DFT results

When the reaction [C2H2N3]* + Mo(CO)6 → [C2H2N3]Mo(CO)5* + CO at a full inhibitor layer of 1,2,4-triazole (bound by triazole → C2H2N3* + ½ H2; 5.6 per nm²), less one molecule per cell, on bare TiN(100) surface (1.78 nm² supercell) is calculated with r²SCAN+rVV10 (remark: not checked against measurements), the reaction energy before product desorption, relative to the separated reactants is -0.10 eV and the overall reaction energy, separated reactants to separated products is 0.08 eV.
When the reaction O-H* + Hf(NO3)4 → O-Hf(NO3)3* + HNO3 at a full inhibitor layer of aniline (bound by aniline + OH* → C6H6N* + H2O; 4.2 per nm²), less one molecule per cell, on amorphous HfO<sub>2</sub> with 6.7 OH/nm² (1.19 nm² surface unit cell, gas-phase pressure of 10 Pa) is calculated with transition-state theory on r²SCAN+rVV10 (remark: not checked against measurements; from a constrained structure, not a true saddle; one patch of a glass that a learned potential made; with estimated vibrations), the log10 of the site-normalised net rate (s⁻¹) at 150 °C, parallel reactions not considered is 0.0, the log10 of the site-normalised net rate (s⁻¹) at 250 °C, parallel reactions not considered is -0.8 and the log10 of the site-normalised net rate (s⁻¹) at 350 °C, parallel reactions not considered is -1.2.